{"formula": "bare a-HfO2", "case": "reaction Hf(NMe2)4 → Hf(NMe2)3* + NMe2* (Hf(NMe2)4 = tetrakis(dimethylamido)hafnium) at a full inhibitor layer of aniline (bound by aniline → C6H6N* + H*; 1.7 per nm²), less one molecule per cell,, 1.19 nm² periodic slab model", "xc": "optB88-vdW//r2SCAN+rVV10", "remark": "not checked against measurements; from a constrained structure, not a true saddle; one patch of a glass that a learned potential made; the constraint may raise the top; the reference layer relaxed to a lower form", "transition-state energy (relative to the separated reactants) [eV]": -2.13, "activation barrier (from the adsorbed state) [eV]": 0.86, "shift of the transition-state energy by the inhibitor (inhibited less uninhibited surface, each at its best site) [eV]": 1.21}